DFT results

2H-copper aluminum oxide, Ti_Al defect, 1 in 18 | PBEsol | total magnetic moment per cell: 1 Bohr magnetons | largest atomic spin magnetic moment: 0.620 Bohr magnetons
HfSeH2 [R3m], neutral Hf vacancy, 32-atom cell | PBEsol (remark: doubtful) | total magnetic moment per cell: 0.444 Bohr magnetons | largest atomic spin magnetic moment: 0.113 Bohr magnetons
Bi₂CaO₆Zr [R3, #146], Zr_Bi⁰ defect (site 2 of 2), 30-atom cell | mBEEF | total magnetic moment per cell: 1 Bohr magnetons
half-Heusler RhSbTi, Sc_Ti defect, 1 in 8 | r2SCAN (remark: doubtful) | total magnetic moment per cell: 0.409 Bohr magnetons | largest atomic spin magnetic moment: 0.063 Bohr magnetons
Mg2PbMnO6 [R3], Bi substituting for Pb, 1 in 4 | LDA | total magnetic moment per cell: 11 Bohr magnetons | largest atomic spin magnetic moment: 2.902 Bohr magnetons
CdS₃TeZn₃ [Cm, #8], P_S defect (site 3 of 3), 1 in 12 | PBEsol (remark: doubtful) | total magnetic moment per cell: 0.111 Bohr magnetons | largest atomic spin magnetic moment: 0.061 Bohr magnetons
CaIrO3-type magnesium metagermanate, Mo_Mg defect, 1 in 6 | TASK | total magnetic moment per cell: 2.042 Bohr magnetons | largest atomic spin magnetic moment: 1.882 Bohr magnetons
AlGa₅P₆ [P-4m2, #115], Si_Ga defect (site 3 of 3), 1 in 20 | HSE06 (remark: doubtful) | total magnetic moment per cell: 0.000 Bohr magnetons | largest atomic spin magnetic moment: 0.000 Bohr magnetons
ilmenite nickel titanate, Sc_Ni defect, 1 in 8 | r2SCAN+rVV10 (remark: not the ground state) | total magnetic moment per cell: 13 Bohr magnetons | largest atomic spin magnetic moment: 1.628 Bohr magnetons
CNNaS [Pnma, #62], Cl_S defect, 1 in 8 | PBEsol | total magnetic moment per cell: 1 Bohr magnetons | largest atomic spin magnetic moment: 0.307 Bohr magnetons
SrSc2O4 [Fd-3m], Hg substituting for Sc, 1 in 8 | PBEsol | total magnetic moment per cell: 1 Bohr magnetons | largest atomic spin magnetic moment: 0.213 Bohr magnetons
I₃K₂Na [Immm, #71], V_Na⁰ defect, 30-atom cell | TM (remark: doubtful) | total magnetic moment per cell: 0.498 Bohr magnetons | largest atomic spin magnetic moment: 0.050 Bohr magnetons
hexagonal zinc telluride [P6₃mc, #186], Fe_Zn defect, 1 in 18 | r2SCAN+rVV10 | total magnetic moment per cell: 4 Bohr magnetons | largest atomic spin magnetic moment: 3.408 Bohr magnetons
Bi₃S₃SbTe₃ [Cm, #8], P_S defect (next to 3 Bi), 1 in 9 | r2SCAN+D3(BJ) (remark: doubtful: the moment doesn't fit the electron count, so bands are partly filled on this k-mesh) | total magnetic moment per cell: 0.555 Bohr magnetons | largest atomic spin magnetic moment: 0.074 Bohr magnetons
I₆K₂ScTl [R3, #146], Sr_K defect (site 1 of 2), 1 in 8 | r2SCAN | total magnetic moment per cell: 1 Bohr magnetons | largest atomic spin magnetic moment: 0.271 Bohr magnetons
Al6Ge5 [R-3c], Cr substituting for Al, 1 in 24 | HSE06 (remark: doubtful: the moment doesn't fit the electron count, so bands are partly filled on this k-mesh) | total magnetic moment per cell: 3.5 Bohr magnetons | largest atomic spin magnetic moment: 3.669 Bohr magnetons
LT-GePtTi, La_Ti defect, 1 in 8 | LDA (remark: doubtful) | total magnetic moment per cell: 0.006 Bohr magnetons | largest atomic spin magnetic moment: 0.000 Bohr magnetons
wurtz-stannite AgCd₂GaS₄, Ti_Ga defect, 1 in 4 | optB88-vdW | total magnetic moment per cell: 0.926 Bohr magnetons | largest atomic spin magnetic moment: 0.823 Bohr magnetons
MgCdS2 [P3m1], Mn substituting for Cd (site 2 of 3), 1 in 9 | r2SCAN+rVV10 | total magnetic moment per cell: 5 Bohr magnetons | largest atomic spin magnetic moment: 4.349 Bohr magnetons
Ba₂O₆SnTi [Fm-3m, #225], N_O defect, 1 in 24 | r2SCAN | total magnetic moment per cell: 1 Bohr magnetons | largest atomic spin magnetic moment: 0.659 Bohr magnetons
wurtzite magnesium selenide [P6₃mc, #186], Na_Mg defect, 1 in 18 | r2SCAN+D4 | total magnetic moment per cell: 1 Bohr magnetons | largest atomic spin magnetic moment: 0.149 Bohr magnetons
CrFO₄Y [C2/m, #12], V_O⁰ defect (site 1 of 3), 28-atom cell | PBEsol | total magnetic moment per cell: 2 Bohr magnetons | largest atomic spin magnetic moment: 1.284 Bohr magnetons
n = 2 Ruddlesden–Popper O₇Sr₃Ti₂, Mo_Sr defect (12-fold site), 8.33% Mo | r2SCAN+rVV10 | total magnetic moment per cell: 4 Bohr magnetons | largest atomic spin magnetic moment: 2.711 Bohr magnetons
K2YSbS4 [P2/m], neutral Sb-on-S antisite (next to 2 Sb and 1 Y), 32-atom cell | PBEsol | total magnetic moment per cell: 0.992 Bohr magnetons | largest atomic spin magnetic moment: 0.165 Bohr magnetons